Calculated properties

tetragonal Cs₂TeO₄ [I4/mmm] was studied in SevenNet-l3i5 (machine-learned potential) (remark: doubtful: it relaxed to a cell whose proportions differ from the given one's by over 8%), where its G_Hill equals 15.73 GPa, its polycrystalline Young's modulus (Hill) equals 36.37 GPa, its C11 equals 117.0 GPa, its C12 equals 12.96 GPa, its C13 equals 6.65 GPa and its C33 equals 3.26 GPa.
Within PBEsol, Rb2TlNO4 [Imm2] is found to have a G_Hill of 15.14 GPa, a polycrystalline Young's modulus (Hill) of 39.15 GPa, a ν_VRH of 0.293, a speed of sound (longitudinal, polycrystalline) of 3.083 km/s and an aggregate shear-wave velocity V_S of 1.669 km/s.
Within SevenNet-0 (machine-learned potential), Rh3CuAl4 [P4/mmm] is found to have a G_Hill of 33.46 GPa, a polycrystalline Young's modulus (Hill) of 94.11 GPa, a C11 of 205.9 GPa, a C12 of 156.9 GPa, a C13 of 154.0 GPa and a C33 of 177.0 GPa.
Within PBEsol, trigonal RbTlHfF₆ [P312] is found to have a G_Hill of 6.35 GPa, a polycrystalline Young's modulus (Hill) of 16.88 GPa, a C11 of 37.70 GPa, a C12 of 26.34 GPa and a C13 of 10.11 GPa.
Within PET-OMat-S (machine-learned potential), hexagonal SrLa [P6̄m2] is found to have a G_Hill of 7.81 GPa, a polycrystalline Young's modulus (Hill) of 20.27 GPa, a C11 of 27.81 GPa, a C12 of 15.93 GPa, a C13 of 7.59 GPa and a C33 of 32.37 GPa.
Within PET-OMat-S (machine-learned potential), orthorhombic Ti₂IrCu₅ [C222] is found to have a G_Hill of 54.60 GPa, a polycrystalline Young's modulus (Hill) of 146.8 GPa, a ν_VRH of 0.344, a speed of sound (longitudinal, polycrystalline) of 4.928 km/s, an aggregate shear-wave velocity V_S of 2.401 km/s and a Debye temperature Θ_D from the average sound velocity of 339.2 K.
InGa2AlSb2As2 [Amm2] was studied in PBEsol, where its G_Hill equals 29.44 GPa, its polycrystalline Young's modulus (Hill) equals 75.08 GPa, its highest phonon frequency at q = 0 for the cell used in the calculation equals 325.1 cm-1, its ΔE_mix vs. Amm2 InGa₂AlSb₄ and Amm2 InGa₂AlAs₄ equals 29.11 meV per atom, its ν_VRH equals 0.275 and its Vickers hardness H_V from an empirical formula equals 4.446 GPa.
tetragonal CaAlYZn [P4mm] was studied in PET-OMat-S (machine-learned potential), where its G_Hill equals 27.51 GPa, its polycrystalline Young's modulus (Hill) equals 68.96 GPa, its C11 equals 63.83 GPa, its C12 equals 34.65 GPa, its C13 equals 38.32 GPa and its C33 equals 70.11 GPa.
Within SevenNet-l3i5 (machine-learned potential), rhombohedral Na₂H₆GeO₆ [R3̄] (remark: doubtful: it relaxed to a cell whose proportions differ from the given one's by over 8%) is found to have a G_Hill of 11.40 GPa, a polycrystalline Young's modulus (Hill) of 30.22 GPa, a C11 of 64.02 GPa, a C12 of 20.04 GPa, a C13 of 30.40 GPa and a C33 of 25.76 GPa.
Within PBEsol, RbLaF4 [P4/mmm] is found to have a G_Hill of 27.15 GPa, a polycrystalline Young's modulus (Hill) of 70.27 GPa, a C11 of 118.7 GPa, a C12 of 40.23 GPa and a C13 of 30.52 GPa.
trigonal RbKSeS [P3m1] was studied in MACE-MPA-0 (machine-learned potential), where its G_Hill equals 8.27 GPa, its polycrystalline Young's modulus (Hill) equals 21.03 GPa, its C11 equals 30.05 GPa, its C12 equals 15.23 GPa, its C13 equals 5.26 GPa and its C33 equals 27.82 GPa.
monoclinic Li₂Al₂SSe₃ [C2] was studied in rVV10+U, where its G_Hill equals 19.47 GPa, its polycrystalline Young's modulus (Hill) equals 50.52 GPa, its ν_VRH equals 0.297, its speed of sound (longitudinal, polycrystalline) equals 4.671 km/s and its aggregate shear-wave velocity V_S equals 2.509 km/s.
rhombohedral Sr₂AsCl [R3̄m] was studied in PET-OMat-S (machine-learned potential), where its G_Hill equals 17.26 GPa, its polycrystalline Young's modulus (Hill) equals 42.66 GPa, its C11 equals 58.72 GPa, its C12 equals 18.64 GPa, its C13 equals 13.09 GPa and its C33 equals 40.56 GPa.
BaSbBiO6 [P312] was studied in PBEsol, where its G_Hill equals 35.28 GPa, its polycrystalline Young's modulus (Hill) equals 92.70 GPa, its C11 equals 175.6 GPa, its C12 equals 91.31 GPa and its C13 equals 46.74 GPa.
monoclinic Ba₂Bi₂S₅ [C2/m] was studied in PBEsol, where its G_Hill equals 19.27 GPa, its polycrystalline Young's modulus (Hill) equals 51.45 GPa, its ν_VRH equals 0.335, its speed of sound (longitudinal, polycrystalline) equals 3.807 km/s, its aggregate shear-wave velocity V_S equals 1.896 km/s and its Debye temperature Θ_D from the average sound velocity equals 205.3 K.
Within SevenNet-l3i5 (machine-learned potential), tetragonal TiWAl [I4mm] (remark: doubtful: it relaxed to a cell whose proportions differ from the given one's by over 8%) is found to have a G_Hill of 50.03 GPa, a polycrystalline Young's modulus (Hill) of 134.7 GPa, a C11 of 173.0 GPa, a C12 of 127.0 GPa, a C13 of 133.4 GPa and a C33 of 187.3 GPa.
monoclinic Lu₃Pd₆AgAu₂ [C2/m] was studied in PET-OMat-S (machine-learned potential), where its G_Hill equals 52.04 GPa, its polycrystalline Young's modulus (Hill) equals 137.6 GPa, its highest phonon frequency at q = 0 for the cell used in the calculation equals 165.6 cm-1, its ΔE_mix vs. P4/mmm LuPd₂Ag and P4/mmm LuPd₂Au equals 0.118 meV per atom, its ν_VRH equals 0.322 and its speed of sound (longitudinal, polycrystalline) equals 3.877 km/s.
CuAgIn [Cc] was studied in PET-OMat-S (machine-learned potential), where its G_Hill equals 18.22 GPa, its polycrystalline Young's modulus (Hill) equals 50.65 GPa, its highest phonon frequency at q = 0 for the cell used in the calculation equals 211.5 cm-1, its ν_VRH equals 0.390, its speed of sound (longitudinal, polycrystalline) equals 3.370 km/s and its aggregate shear-wave velocity V_S equals 1.433 km/s.
monoclinic In₂AlGaN₃Sb [Pm] was studied in PET-OMat-S (machine-learned potential), where its G_Hill equals 39.18 GPa, its polycrystalline Young's modulus (Hill) equals 102.7 GPa, its highest phonon frequency at q = 0 for the cell used in the calculation equals 705.7 cm-1, its ΔE_mix vs. Pm In₂Ga₂N₃Sb and Pm In₂Al₂N₃Sb equals 12.82 meV per atom, its ν_VRH equals 0.311 and its speed of sound (longitudinal, polycrystalline) equals 4.937 km/s.
Within MACE-MPA-0 (machine-learned potential), TiOs2Ge [Fm-3m] is found to have a G_Hill of 121.3 GPa, a polycrystalline Young's modulus (Hill) of 326.1 GPa, a C11 of 504.0 GPa, a C12 of 273.6 GPa, a C44 of 125.5 GPa and a ν_VRH of 0.345.
tetragonal Zn₄Hf₄BiSb₃ [I4mm] was studied in PET-OMAD-S (machine-learned potential), where its G_Hill equals 39.62 GPa, its polycrystalline Young's modulus (Hill) equals 102.5 GPa, its highest phonon frequency at q = 0 for the cell used in the calculation equals 184.8 cm-1, its ΔE_mix vs. P4/nmm ZnHfBi and P4/nmm ZnHfSb equals 3.500 meV per atom, its ν_VRH equals 0.293 and its speed of sound (longitudinal, polycrystalline) equals 3.628 km/s.
hexagonal Ir₂B₃ [P6₃/mmc] was studied in PET-OMat-S (machine-learned potential), where its G_Hill equals 74.50 GPa, its polycrystalline Young's modulus (Hill) equals 205.0 GPa, its C11 equals 298.2 GPa, its C12 equals 210.7 GPa, its C13 equals 263.0 GPa and its C33 equals 584.1 GPa.
rhombohedral K₃Ag₃BiP [R3m] was studied in SevenNet-0 (machine-learned potential), where its G_Hill equals 6.07 GPa, its polycrystalline Young's modulus (Hill) equals 16.19 GPa, its highest phonon frequency at q = 0 for the cell used in the calculation equals 281.6 cm-1, its ΔE_mix vs. R3̄m K₃Ag₃Bi₂ and R3̄m K₃Ag₃P₂ equals 19.04 meV per atom, its ν_VRH equals 0.334 and its speed of sound (longitudinal, polycrystalline) equals 2.317 km/s.
monoclinic Zn₄Se₂STe [Pm] was studied in Stillinger-Weber (force field), where its G_Hill equals 34.33 GPa, its polycrystalline Young's modulus (Hill) equals 90.08 GPa, its highest phonon frequency at q = 0 for the cell used in the calculation equals 415.5 cm-1, its ν_VRH equals 0.312, its speed of sound (longitudinal, polycrystalline) equals 4.964 km/s and its aggregate shear-wave velocity V_S equals 2.595 km/s.
triclinic CuInSiTe₃Se [P1] was studied in PET-OMAD-S (machine-learned potential), where its G_Hill equals 19.71 GPa, its polycrystalline Young's modulus (Hill) equals 49.93 GPa, its ν_VRH equals 0.266, its speed of sound (longitudinal, polycrystalline) equals 3.300 km/s, its aggregate shear-wave velocity V_S equals 1.862 km/s and its Debye temperature Θ_D from the average sound velocity equals 203.4 K.
Within PET-OMat-S (machine-learned potential), Ti2TaMo3 [P4mm] is found to have a G_Hill of 23.65 GPa, a polycrystalline Young's modulus (Hill) of 67.85 GPa, a C11 of 271.3 GPa, a C12 of 123.3 GPa, a C13 of 129.8 GPa and a C33 of 247.7 GPa.
tetragonal CdHgTe₂ [I4̄2d] was studied in r2SCAN, where its G_Hill equals 13.91 GPa, its polycrystalline Young's modulus (Hill) equals 37.44 GPa, its C11 equals 51.18 GPa, its C12 equals 34.87 GPa and its C13 equals 34.93 GPa.
Within PBEsol, hexagonal NaLa₂C₃O₉F [P6̄m2] is found to have a G_Hill of 37.53 GPa, a polycrystalline Young's modulus (Hill) of 99.70 GPa, a C11 of 175.8 GPa, a C12 of 83.91 GPa and a C13 of 50.57 GPa.
hexagonal HfCuSn [P6̄m2] was studied in SevenNet-l3i5 (machine-learned potential), where its G_Hill equals 34.70 GPa, its polycrystalline Young's modulus (Hill) equals 94.73 GPa, its C11 equals 176.3 GPa, its C12 equals 110.2 GPa, its C13 equals 99.73 GPa and its C33 equals 117.9 GPa.
tetragonal Ti₃RhCo₂ [P4/mmm] was studied in r2SCAN (remark: doubtful), where its G_Hill equals 77.79 GPa, its polycrystalline Young's modulus (Hill) equals 203.5 GPa, its C11 equals 263.2 GPa, its C12 equals 137.7 GPa, its C13 equals 124.9 GPa and its C33 equals 289.7 GPa.
tetragonal LiCuSc₂Te₄ [I4̄2m] was studied in SevenNet-0 (machine-learned potential), where its G_Hill equals 8.36 GPa, its polycrystalline Young's modulus (Hill) equals 23.24 GPa, its C11 equals 41.52 GPa, its C12 equals 30.34 GPa, its C13 equals 32.10 GPa and its C33 equals 44.33 GPa.
tetragonal Na₂SrSnTe₄ [I4̄2m] was studied in PBEsol, where its G_Hill equals 7.88 GPa, its polycrystalline Young's modulus (Hill) equals 21.40 GPa, its C11 equals 38.86 GPa, its C12 equals 15.45 GPa and its C13 equals 17.65 GPa.